β-Si₃N₄(0001) covered with NH₂ (6.0 nm⁻²) and NH (6.0 nm⁻²), band of the symmetric N-H stretch of NH2 bonded to Hf (the higher in wavenumber of 2 such; one mode per cell) at the reacting site after the step N-HfCl2(NH2)* + NH3 → N-HfCl(NH2)2* + HCl (earlier: HfCl4 binds at N-H and loses Cl as HCl, then NH3 replaces the grafted group's Cl with NH2, releasing HCl), A_cell = 1.5 nm² by rev-vdW-DF2 (remark: such values missed their lab check in r2SCAN+rVV10; the product may have lower forms) => ν̃_harm 3387 cm-1
alpha-cristobalite SiO₂ (101) surface carrying 4.9 × 10¹⁴ NH₂/cm², band of the antisymmetric N-H stretch of weakly hydrogen-bonded NH2 bonded to Si (2 modes per cell) at the reacting site after the step N-H* + HfCl4 → N-HfCl3* + HCl, A_cell = 1.6 nm² by HSE06-D3(BJ) (remark: such values missed their lab check in r2SCAN+rVV10; one of several forms of this termination; the product may have lower forms) => harmonic vibrational frequency (intensity-weighted average) 3633 cm-1
p(2×2)-O on Ru(0001) at a quarter monolayer in hcp hollows, band of the antisymmetric C-H stretch of CH3 bonded to Pt (4 modes per cell) at the reacting site after the step Pt(MeCp)Me3 → Pt(MeCp)Me2* + Me*, A_cell = 1.0 nm² by r2SCAN+rVV10 (remark: such values missed their lab check in r2SCAN+rVV10; the product may have lower forms) => harmonic vibrational frequency (intensity-weighted average) 3092 cm-1, anharmonic frequency (Morse estimate) 2961 cm-1, harmonic wavenumber with deuterium substituted for hydrogen 2291 cm-1
otherwise hydrogen-terminated Si(110) surface, band of the antisymmetric Ge-H stretch of GeH3 bonded to Si (2 modes per cell) at the reacting site after the step Ge2H6(g) → GeH3* + GeH3* (at two top atoms that face each other across a trough (bare Si and bare Si)), A_cell = 1.3 nm² by r2SCAN+rVV10 (remark: the product may have lower forms) => harmonic vibrational frequency (intensity-weighted average) 2169 cm-1, anharmonic frequency (Morse estimate) 2092 cm-1, harmonic wavenumber with deuterium substituted for hydrogen 1547 cm-1